Calculations on the gas-phase reaction Si(OMe)3(iPr-amd) → Si(OMe)3 + iPr-amd (iPr-amd: N,N'-diisopropylacetamidinato) with a collision-limit estimate on ωB97M-V//PBE0-D3(BJ) (remark: not checked against measurements) yield an upper-limit estimate of log10(k∞ / s⁻¹) at T = 200 °C of -26.3, an upper-limit estimate of log10(k∞ / s⁻¹) at T = 300 °C of -18.0 and an upper-limit estimate of log10(k∞ / s⁻¹) at T = 400 °C of -12.1.
With a collision-limit estimate on r2SCAN-D4//PBE0-D3(BJ), we obtain for the gas-phase reaction [Al(NMe2)3]2 → 2 Al(NMe2)3 (remark: not checked against measurements) an upper-limit estimate of log10(k∞ / s⁻¹) at T = 200 °C of -1.2, an upper-limit estimate of log10(k∞ / s⁻¹) at T = 300 °C of 2.4 and an upper-limit estimate of log10(k∞ / s⁻¹) at T = 400 °C of 5.0.
With a collision-limit estimate on PBE0-D3(BJ), we obtain for the gas-phase reaction InH2(NCO) → InH2 + NCO (remark: not checked against measurements) an upper-limit estimate of log10(k∞ / s⁻¹) at T = 200 °C of -25.4, an upper-limit estimate of log10(k∞ / s⁻¹) at T = 300 °C of -18.0 and an upper-limit estimate of log10(k∞ / s⁻¹) at T = 400 °C of -12.7.
With a collision-limit estimate on r2SCAN-D4//PBE0-D3(BJ), we obtain for the gas-phase reaction AsH2Cl → AsH2 + Cl (remark: not checked against measurements) an upper-limit estimate of log10(k∞ / s⁻¹) at T = 200 °C of -17.5, an upper-limit estimate of log10(k∞ / s⁻¹) at T = 300 °C of -11.6 and an upper-limit estimate of log10(k∞ / s⁻¹) at T = 400 °C of -7.5.
With a collision-limit estimate on PBE0-D3(BJ), we obtain for the gas-phase reaction Cr(CO)5(PH3) → Cr(CO)4(PH3) + CO (remark: not checked against measurements) an upper-limit estimate of log10(k∞ / s⁻¹) at T = 200 °C of -1.7, an upper-limit estimate of log10(k∞ / s⁻¹) at T = 300 °C of 1.9 and an upper-limit estimate of log10(k∞ / s⁻¹) at T = 400 °C of 4.5.
With a collision-limit estimate on ωB97M(2)//PBE0-D3(BJ), we obtain for the gas-phase reaction Cr(CO)5(NMe3) → Cr(CO)5 + NMe3 (remark: not checked against measurements) an upper-limit estimate of log10(k∞ / s⁻¹) at T = 200 °C of 3.4, an upper-limit estimate of log10(k∞ / s⁻¹) at T = 300 °C of 6.2 and an upper-limit estimate of log10(k∞ / s⁻¹) at T = 400 °C of 8.2.
Calculations on the gas-phase reaction HfI3 → HfI2 + I with a collision-limit estimate on ωB97M-V//PBE0-D3(BJ) (remark: not checked against measurements; spin-contaminated) yield an upper-limit estimate of log10(k∞ / s⁻¹) at T = 200 °C of -20.8, an upper-limit estimate of log10(k∞ / s⁻¹) at T = 300 °C of -14.5 and an upper-limit estimate of log10(k∞ / s⁻¹) at T = 400 °C of -10.0.
Calculations on the gas-phase reaction ZnMe(OH) → Zn(OH) + Me with a collision-limit estimate on r2SCAN-D4//PBE0-D3(BJ) (remark: not checked against measurements) yield an upper-limit estimate of log10(k∞ / s⁻¹) at T = 200 °C of -15.5, an upper-limit estimate of log10(k∞ / s⁻¹) at T = 300 °C of -9.7 and an upper-limit estimate of log10(k∞ / s⁻¹) at T = 400 °C of -5.7.
With a collision-limit estimate on CCSD(T)//PBE0-D3(BJ), we obtain for the gas-phase reaction LuCl3 → LuCl2 + Cl (remark: not checked against measurements) an upper-limit estimate of log10(k∞ / s⁻¹) at T = 200 °C of -37.8, an upper-limit estimate of log10(k∞ / s⁻¹) at T = 300 °C of -28.2 and an upper-limit estimate of log10(k∞ / s⁻¹) at T = 400 °C of -21.5.
With a collision-limit estimate on r2SCAN-D4//PBE0-D3(BJ), we obtain for the gas-phase reaction SbF → Sb + F (remark: not checked against measurements) an upper-limit estimate of log10(k∞ / s⁻¹) at T = 200 °C of -30.1, an upper-limit estimate of log10(k∞ / s⁻¹) at T = 300 °C of -22.2 and an upper-limit estimate of log10(k∞ / s⁻¹) at T = 400 °C of -16.7.
With a collision-limit estimate on CCSD(T)//PBE0-D3(BJ), we obtain for the gas-phase reaction B(iBu)3 → B(iBu)2 + iBu (remark: not checked against measurements) an upper-limit estimate of log10(k∞ / s⁻¹) at T = 200 °C of -24.4, an upper-limit estimate of log10(k∞ / s⁻¹) at T = 300 °C of -16.3 and an upper-limit estimate of log10(k∞ / s⁻¹) at T = 400 °C of -10.6.
Calculations on the gas-phase reaction BMe2(OMe) → BMe(OMe) + Me with a collision-limit estimate on ωB97M(2)//PBE0-D3(BJ) (remark: not checked against measurements) yield an upper-limit estimate of log10(k∞ / s⁻¹) at T = 200 °C of -29.2, an upper-limit estimate of log10(k∞ / s⁻¹) at T = 300 °C of -20.9 and an upper-limit estimate of log10(k∞ / s⁻¹) at T = 400 °C of -15.0.
Calculations on the gas-phase reaction [InH2(NH2)]2 → 2 InH2(NH2) with a collision-limit estimate on ωB97M(2)//PBE0-D3(BJ) (remark: not checked against measurements) yield an upper-limit estimate of log10(k∞ / s⁻¹) at T = 200 °C of -3.6, an upper-limit estimate of log10(k∞ / s⁻¹) at T = 300 °C of 0.5 and an upper-limit estimate of log10(k∞ / s⁻¹) at T = 400 °C of 3.3.
With a collision-limit estimate on PBE0-D3(BJ), we obtain for the gas-phase reaction Mn(dmp)2 → Mn(dmp) + dmp (dmp: 3-dimethylaminopropyl) (remark: not checked against measurements) an upper-limit estimate of log10(k∞ / s⁻¹) at T = 200 °C of -11.3, an upper-limit estimate of log10(k∞ / s⁻¹) at T = 300 °C of -5.5 and an upper-limit estimate of log10(k∞ / s⁻¹) at T = 400 °C of -1.5.
With a collision-limit estimate on ωB97M(2)//PBE0-D3(BJ), we obtain for the gas-phase reaction Sn(NH2)2(NMe2)2 → Sn(NH2)(NMe2)2 + NH2 (remark: not checked against measurements) an upper-limit estimate of log10(k∞ / s⁻¹) at T = 200 °C of -14.8, an upper-limit estimate of log10(k∞ / s⁻¹) at T = 300 °C of -9.0 and an upper-limit estimate of log10(k∞ / s⁻¹) at T = 400 °C of -4.9.
With a collision-limit estimate on ωB97M-V//PBE0-D3(BJ), we obtain for the gas-phase reaction AsCl2(NEtMe) → AsCl2 + NEtMe (remark: not checked against measurements) an upper-limit estimate of log10(k∞ / s⁻¹) at T = 200 °C of -7.4, an upper-limit estimate of log10(k∞ / s⁻¹) at T = 300 °C of -2.7 and an upper-limit estimate of log10(k∞ / s⁻¹) at T = 400 °C of 0.6.
With a collision-limit estimate on r2SCAN-D4//PBE0-D3(BJ), we obtain for the gas-phase reaction [Ag(Me-amd)]2 → 2 Ag(Me-amd) (Me-amd: N,N'-dimethylacetamidinato) (remark: not checked against measurements) an upper-limit estimate of log10(k∞ / s⁻¹) at T = 200 °C of -14.6, an upper-limit estimate of log10(k∞ / s⁻¹) at T = 300 °C of -8.3 and an upper-limit estimate of log10(k∞ / s⁻¹) at T = 400 °C of -4.0.
Calculations on the gas-phase reaction AlMeCl2(thf) → AlMeCl2 + THF (thf: tetrahydrofuran) with a collision-limit estimate on r2SCAN-D4//PBE0-D3(BJ) (remark: not checked against measurements) yield an upper-limit estimate of log10(k∞ / s⁻¹) at T = 200 °C of 4.3, an upper-limit estimate of log10(k∞ / s⁻¹) at T = 300 °C of 6.8 and an upper-limit estimate of log10(k∞ / s⁻¹) at T = 400 °C of 8.5.
With a collision-limit estimate on ωB97M-V//PBE0-D3(BJ), we obtain for the gas-phase reaction VEtCl3 → VCl3 + Et (remark: not checked against measurements; unsure, as CCSD(T) disagrees) an upper-limit estimate of log10(k∞ / s⁻¹) at T = 200 °C of 2.3, an upper-limit estimate of log10(k∞ / s⁻¹) at T = 300 °C of 5.2 and an upper-limit estimate of log10(k∞ / s⁻¹) at T = 400 °C of 7.3.
Calculations on the gas-phase reaction Ni(MeCp)(allyl) → Ni(MeCp) + allyl with a collision-limit estimate on CCSD(T)//PBE0-D3(BJ) (remark: not checked against measurements; a large T1 diagnostic; the program warned about an electronic state) yield an upper-limit estimate of log10(k∞ / s⁻¹) at T = 200 °C of -20.4, an upper-limit estimate of log10(k∞ / s⁻¹) at T = 300 °C of -13.3 and an upper-limit estimate of log10(k∞ / s⁻¹) at T = 400 °C of -8.4.
Calculations on the gas-phase reaction GeMe3(NH2) → GeMe3 + NH2 with a collision-limit estimate on r2SCAN-D4//PBE0-D3(BJ) (remark: not checked against measurements) yield an upper-limit estimate of log10(k∞ / s⁻¹) at T = 200 °C of -20.4, an upper-limit estimate of log10(k∞ / s⁻¹) at T = 300 °C of -13.7 and an upper-limit estimate of log10(k∞ / s⁻¹) at T = 400 °C of -9.0.
Calculations on the gas-phase reaction [AlMe2(NH2)]2 → 2 AlMe2(NH2) with a collision-limit estimate on CCSD(T)//PBE0-D3(BJ) (remark: not checked against measurements) yield an upper-limit estimate of log10(k∞ / s⁻¹) at T = 200 °C of -5.7, an upper-limit estimate of log10(k∞ / s⁻¹) at T = 300 °C of -1.2 and an upper-limit estimate of log10(k∞ / s⁻¹) at T = 400 °C of 1.9.
Calculations on the gas-phase reaction ZrH(OMe)3 → ZrH(OMe)2 + OMe with a collision-limit estimate on CCSD(T)//PBE0-D3(BJ) (remark: not checked against measurements) yield an upper-limit estimate of log10(k∞ / s⁻¹) at T = 200 °C of -36.3, an upper-limit estimate of log10(k∞ / s⁻¹) at T = 300 °C of -26.5 and an upper-limit estimate of log10(k∞ / s⁻¹) at T = 400 °C of -19.7.
With a collision-limit estimate on PBE0-D3(BJ), we obtain for the gas-phase reaction SnF4(OH2) → SnF4 + H2O (remark: not checked against measurements) an upper-limit estimate of log10(k∞ / s⁻¹) at T = 200 °C of 9.1, an upper-limit estimate of log10(k∞ / s⁻¹) at T = 300 °C of 10.3 and an upper-limit estimate of log10(k∞ / s⁻¹) at T = 400 °C of 11.2.
With a collision-limit estimate on ωB97M-V//PBE0-D3(BJ), we obtain for the gas-phase reaction InCl2(O2CH) → InCl2 + O2CH (remark: not checked against measurements) an upper-limit estimate of log10(k∞ / s⁻¹) at T = 200 °C of -24.7, an upper-limit estimate of log10(k∞ / s⁻¹) at T = 300 °C of -16.9 and an upper-limit estimate of log10(k∞ / s⁻¹) at T = 400 °C of -11.5.
With a collision-limit estimate on r2SCAN-D4//PBE0-D3(BJ), we obtain for the gas-phase reaction PMe2(CF3) → PMe2 + CF3 (remark: not checked against measurements) an upper-limit estimate of log10(k∞ / s⁻¹) at T = 200 °C of -12.8, an upper-limit estimate of log10(k∞ / s⁻¹) at T = 300 °C of -7.2 and an upper-limit estimate of log10(k∞ / s⁻¹) at T = 400 °C of -3.3.
With a collision-limit estimate on r2SCAN-D4//PBE0-D3(BJ), we obtain for the gas-phase reaction HfF4 → HfF3 + F (remark: not checked against measurements) an upper-limit estimate of log10(k∞ / s⁻¹) at T = 200 °C of -55.4, an upper-limit estimate of log10(k∞ / s⁻¹) at T = 300 °C of -42.7 and an upper-limit estimate of log10(k∞ / s⁻¹) at T = 400 °C of -33.8.
Calculations on the gas-phase reaction Mo(C2Me2)(CO)5 → Mo(C2Me2)(CO)4 + CO (C2Me2: 2-butyne) with a collision-limit estimate on ωB97M(2)//PBE0-D3(BJ) (remark: not checked against measurements) yield an upper-limit estimate of log10(k∞ / s⁻¹) at T = 200 °C of 6.9, an upper-limit estimate of log10(k∞ / s⁻¹) at T = 300 °C of 8.7 and an upper-limit estimate of log10(k∞ / s⁻¹) at T = 400 °C of 10.0.
With a collision-limit estimate on r2SCAN-D4//PBE0-D3(BJ), we obtain for the gas-phase reaction GeFCl3 → GeFCl2 + Cl (remark: not checked against measurements) an upper-limit estimate of log10(k∞ / s⁻¹) at T = 200 °C of -23.0, an upper-limit estimate of log10(k∞ / s⁻¹) at T = 300 °C of -15.9 and an upper-limit estimate of log10(k∞ / s⁻¹) at T = 400 °C of -10.9.
With a collision-limit estimate on ωB97M-V//PBE0-D3(BJ), we obtain for the gas-phase reaction [Bi(OEt)3]2 → 2 Bi(OEt)3 (remark: not checked against measurements) an upper-limit estimate of log10(k∞ / s⁻¹) at T = 200 °C of 10.8 and an upper-limit estimate of log10(k∞ / s⁻¹) at T = 300 °C of 12.6.
With a collision-limit estimate on ωB97M(2)//PBE0-D3(BJ), we obtain for the gas-phase reaction AlMe2Cl(OMe2) → AlMe2Cl + Me2O (remark: not checked against measurements) an upper-limit estimate of log10(k∞ / s⁻¹) at T = 200 °C of 7.6, an upper-limit estimate of log10(k∞ / s⁻¹) at T = 300 °C of 9.4 and an upper-limit estimate of log10(k∞ / s⁻¹) at T = 400 °C of 10.7.
Calculations on the gas-phase reaction Ti(CH2tBu)(NMe2)3 → Ti(NMe2)3 + CH2tBu with a collision-limit estimate on ωB97M(2)//PBE0-D3(BJ) (remark: not checked against measurements) yield an upper-limit estimate of log10(k∞ / s⁻¹) at T = 200 °C of -8.9, an upper-limit estimate of log10(k∞ / s⁻¹) at T = 300 °C of -3.7 and an upper-limit estimate of log10(k∞ / s⁻¹) at T = 400 °C of -0.1.